First-principles data

Q: What does r2SCAN meta-GGA give for the Mg-In-Ga compound Mg4In2Ga (Cmcm)?
A: The electric field gradient (EFG) Vzz at indium nuclei is 2.12 ×10²¹ V/m², the In quadrupolar asymmetry parameter ηQ is 0.77, the modulus of the indium nuclear quadrupole coupling e²Qq/h is 39.5 MHz, the highest-frequency In NQR line is 6.26 MHz, the electric field gradient (EFG) Vzz at gallium nuclei is 8.55 ×10²¹ V/m² and the Ga quadrupolar asymmetry parameter ηQ is 0.90.

Task: estimate the r2SCAN+rVV10 result for C12H6Br2Cu2FeN8 (C2/c).
Answer: electric field gradient (EFG) Vzz at copper nuclei -6.49 ×10²¹ V/m², Cu quadrupolar asymmetry parameter ηQ 0.61, modulus of the copper nuclear quadrupole coupling e²Qq/h 34.5 MHz, highest-frequency Cu NQR line 18.3 MHz, electric field gradient (EFG) Vzz at iron nuclei -3.19 ×10²¹ V/m² and Fe quadrupolar asymmetry parameter ηQ 0.74

Task: estimate the r2SCAN+U result for potassium sodium iron oxide (KNaFeO3) (C2/c).
Answer: electric field gradient (EFG) Vzz at potassium nuclei 2.62 ×10²¹ V/m², K quadrupolar asymmetry parameter ηQ 0.56, modulus of the potassium nuclear quadrupole coupling e²Qq/h 3.82 MHz, highest-frequency K NQR line 2.01 MHz, electric field gradient (EFG) Vzz at sodium nuclei 0.98 ×10²¹ V/m² and Na quadrupolar asymmetry parameter ηQ 0.35

Task: estimate the r2SCAN meta-GGA result for Ca3MnAl3Si2 (P-62m).
Answer: electric field gradient (EFG) Vzz at calcium nuclei 1.21 ×10²¹ V/m², Ca quadrupolar asymmetry parameter ηQ 0.49, modulus of the calcium nuclear quadrupole coupling e²Qq/h 1.19 MHz, highest-frequency Ca NQR line 0.250 MHz, electric field gradient (EFG) Vzz at manganese nuclei -3.35 ×10²¹ V/m² and Mn quadrupolar asymmetry parameter ηQ 0.00

Task: estimate the r2SCAN meta-GGA result for Zr(PO4)F (C2/c).
Answer: electric field gradient (EFG) Vzz at fluorine nuclei 6.77 ×10²¹ V/m² and F quadrupolar asymmetry parameter ηQ 0.21

Q: What does r2SCAN meta-GGA give for lanthanum rhodium iridium germanide (La2Rh3IrGe4) (P-4m2)?
A: The electric field gradient (EFG) Vzz at lanthanum nuclei is 2.55 ×10²¹ V/m², the La quadrupolar asymmetry parameter ηQ is 0.48, the modulus of the lanthanum nuclear quadrupole coupling e²Qq/h is 12.7 MHz and the highest-frequency La NQR line is 2.66 MHz.

Q: What does r2SCAN meta-GGA give for the Sr-Mg-Pd-Zn compound Sr2MgPd4Zn3 (P-4m2)?
A: The electric field gradient (EFG) Vzz at strontium nuclei is 0.69 ×10²¹ V/m², the Sr quadrupolar asymmetry parameter ηQ is 0.02, the modulus of the strontium nuclear quadrupole coupling e²Qq/h is 5.07 MHz, the highest-frequency Sr NQR line is 0.845 MHz, the electric field gradient (EFG) Vzz at magnesium nuclei is 0.51 ×10²¹ V/m² and the Mg quadrupolar asymmetry parameter ηQ is 0.00.

Q: What does r2SCAN meta-GGA give for strontium zirconium nickel arsenide (SrZrNi2As2) (P63/mmc)?
A: The electric field gradient (EFG) Vzz at strontium nuclei is -3.22 ×10²¹ V/m², the Sr quadrupolar asymmetry parameter ηQ is 0.00, the modulus of the strontium nuclear quadrupole coupling e²Qq/h is 23.7 MHz, the highest-frequency Sr NQR line is 3.96 MHz, the electric field gradient (EFG) Vzz at zirconium nuclei is 0.76 ×10²¹ V/m² and the Zr quadrupolar asymmetry parameter ηQ is 0.00.

Q: What does r2SCAN meta-GGA give for FrLiCdO2 (C2/m)?
A: The electric field gradient (EFG) Vzz at francium nuclei is -17.1 ×10²¹ V/m², the Fr quadrupolar asymmetry parameter ηQ is 0.78, the electric field gradient (EFG) Vzz at lithium nuclei is 0.12 ×10²¹ V/m², the Li quadrupolar asymmetry parameter ηQ is 0.54, the modulus of the lithium nuclear quadrupole coupling e²Qq/h is 0.116 MHz and the highest-frequency Li NQR line is 0.061 MHz.

Q: What does r2SCAN+rVV10 give for BaYGaS4 (P21/m)?
A: The electric field gradient (EFG) Vzz at barium nuclei is -7.50 ×10²¹ V/m², the Ba quadrupolar asymmetry parameter ηQ is 0.25, the modulus of the barium nuclear quadrupole coupling e²Qq/h is 42.8 MHz, the highest-frequency Ba NQR line is 21.6 MHz, the electric field gradient (EFG) Vzz at yttrium nuclei is -6.85 ×10²¹ V/m² and the Y quadrupolar asymmetry parameter ηQ is 0.99.

Task: estimate the r2SCAN+U result for K2CrOF5 (Cmcm).
Answer: electric field gradient (EFG) Vzz at potassium nuclei -0.45 ×10²¹ V/m², K quadrupolar asymmetry parameter ηQ 0.86, modulus of the potassium nuclear quadrupole coupling e²Qq/h 0.656 MHz, highest-frequency K NQR line 0.366 MHz, electric field gradient (EFG) Vzz at chromium nuclei -0.84 ×10²¹ V/m² and Cr quadrupolar asymmetry parameter ηQ 0.95

Task: estimate the r2SCAN meta-GGA result for lithium copper plutonium selenide (Li2Cu2PuSe4) (C2/m).
Answer: electric field gradient (EFG) Vzz at lithium nuclei 0.15 ×10²¹ V/m², Li quadrupolar asymmetry parameter ηQ 0.05, modulus of the lithium nuclear quadrupole coupling e²Qq/h 0.144 MHz, highest-frequency Li NQR line 0.072 MHz, electric field gradient (EFG) Vzz at copper nuclei -1.12 ×10²¹ V/m² and Cu quadrupolar asymmetry parameter ηQ 0.87

Q: What does r2SCAN meta-GGA give for Ti10BBi6 (P-31m)?
A: The electric field gradient (EFG) Vzz at boron nuclei is -0.21 ×10²¹ V/m², the B quadrupolar asymmetry parameter ηQ is 0.00, the modulus of the boron nuclear quadrupole coupling e²Qq/h is 0.211 MHz, the highest-frequency B NQR line is 0.105 MHz, the electric field gradient (EFG) Vzz at bismuth nuclei is -32.6 ×10²¹ V/m² and the Bi quadrupolar asymmetry parameter ηQ is 0.82.

Q: What does r2SCAN meta-GGA give for the Zr-Co-Cu compound Zr2Co3Cu4 (Fmmm)?
A: The electric field gradient (EFG) Vzz at zirconium nuclei is 1.39 ×10²¹ V/m², the Zr quadrupolar asymmetry parameter ηQ is 0.22, the modulus of the zirconium nuclear quadrupole coupling e²Qq/h is 5.93 MHz, the highest-frequency Zr NQR line is 1.76 MHz, the electric field gradient (EFG) Vzz at copper nuclei is -3.23 ×10²¹ V/m² and the Cu quadrupolar asymmetry parameter ηQ is 0.76.

Q: What does r2SCAN+rVV10 give for thallium uranium tin telluride (Tl2USnTe4) (P2/m)?
A: The electric field gradient (EFG) Vzz at tin nuclei is 2.79 ×10²¹ V/m² and the Sn quadrupolar asymmetry parameter ηQ is 0.51.

Q: What does r2SCAN meta-GGA give for sodium indium chromium sulfide (NaInCr4S8) (F-43m)?
A: The electric field gradient (EFG) Vzz at sodium nuclei is 0.00 ×10²¹ V/m², the electric field gradient (EFG) Vzz at indium nuclei is 0.00 ×10²¹ V/m², the electric field gradient (EFG) Vzz at chromium nuclei is -1.28 ×10²¹ V/m², the Cr quadrupolar asymmetry parameter ηQ is 0.00, the modulus of the chromium nuclear quadrupole coupling e²Qq/h is 4.64 MHz and the highest-frequency Cr NQR line is 2.32 MHz.

Q: What does r2SCAN meta-GGA give for yttrium gold antimonide (YAu2Sb) (R3m)?
A: The electric field gradient (EFG) Vzz at yttrium nuclei is -0.96 ×10²¹ V/m², the Y quadrupolar asymmetry parameter ηQ is 0.00, the electric field gradient (EFG) Vzz at antimony nuclei is -22.8 ×10²¹ V/m², the Sb quadrupolar asymmetry parameter ηQ is 0.00, the modulus of the antimony nuclear quadrupole coupling e²Qq/h is 300 MHz and the highest-frequency Sb NQR line is 89.9 MHz.

Task: estimate the r2SCAN meta-GGA result for Ba2RhGa7 (P-4m2).
Answer: electric field gradient (EFG) Vzz at barium nuclei -1.17 ×10²¹ V/m², Ba quadrupolar asymmetry parameter ηQ 0.27, modulus of the barium nuclear quadrupole coupling e²Qq/h 6.69 MHz, highest-frequency Ba NQR line 3.39 MHz, electric field gradient (EFG) Vzz at rhodium nuclei 6.07 ×10²¹ V/m² and Rh quadrupolar asymmetry parameter ηQ 0.00

Q: What does r2SCAN meta-GGA give for the Ti-Co-Al compound TiCo4Al (F-43m)?
A: The electric field gradient (EFG) Vzz at titanium nuclei is 0.00 ×10²¹ V/m², the electric field gradient (EFG) Vzz at cobalt nuclei is -5.36 ×10²¹ V/m², the Co quadrupolar asymmetry parameter ηQ is 0.00, the modulus of the cobalt nuclear quadrupole coupling e²Qq/h is 54.4 MHz, the highest-frequency Co NQR line is 11.7 MHz and the electric field gradient (EFG) Vzz at aluminum nuclei is 0.00 ×10²¹ V/m².

Q: What does r2SCAN meta-GGA give for the Hf-Ni-Sn compound HfNi6Sn (P4/mmm)?
A: The electric field gradient (EFG) Vzz at hafnium nuclei is 4.67 ×10²¹ V/m², the Hf quadrupolar asymmetry parameter ηQ is 0.00, the modulus of the hafnium nuclear quadrupole coupling e²Qq/h is 381 MHz, the highest-frequency Hf NQR line is 81.6 MHz, the electric field gradient (EFG) Vzz at tin nuclei is 0.72 ×10²¹ V/m² and the Sn quadrupolar asymmetry parameter ηQ is 0.00.

Task: estimate the r2SCAN+U result for barium manganese oxide (BaMn3O6) (C2/m).
Answer: electric field gradient (EFG) Vzz at barium nuclei -8.18 ×10²¹ V/m², Ba quadrupolar asymmetry parameter ηQ 0.41, modulus of the barium nuclear quadrupole coupling e²Qq/h 46.7 MHz and highest-frequency Ba NQR line 24.0 MHz

Task: estimate the r2SCAN+rVV10 result for KS2F9 (P-1).
Answer: electric field gradient (EFG) Vzz at potassium nuclei 0.89 ×10²¹ V/m², K quadrupolar asymmetry parameter ηQ 0.97, modulus of the potassium nuclear quadrupole coupling e²Qq/h 1.30 MHz and highest-frequency K NQR line 0.747 MHz

Task: estimate the r2SCAN+rVV10 result for tantalum oxide trifluoride (Cmcm).
Answer: electric field gradient (EFG) Vzz at tantalum nuclei -23.2 ×10²¹ V/m², Ta quadrupolar asymmetry parameter ηQ 0.27, modulus of the tantalum nuclear quadrupole coupling e²Qq/h 1780 MHz, highest-frequency Ta NQR line 379 MHz, electric field gradient (EFG) Vzz at oxygen nuclei 2.59 ×10²¹ V/m² and O quadrupolar asymmetry parameter ηQ 0.47

Q: What does r2SCAN meta-GGA give for sodium nickel selenide (Na2Ni3Se4) (Fmmm)?
A: The electric field gradient (EFG) Vzz at sodium nuclei is 0.33 ×10²¹ V/m², the Na quadrupolar asymmetry parameter ηQ is 0.52, the modulus of the sodium nuclear quadrupole coupling e²Qq/h is 0.820 MHz, the highest-frequency Na NQR line is 0.428 MHz, the electric field gradient (EFG) Vzz at selenium nuclei is -4.00 ×10²¹ V/m² and the Se quadrupolar asymmetry parameter ηQ is 0.13.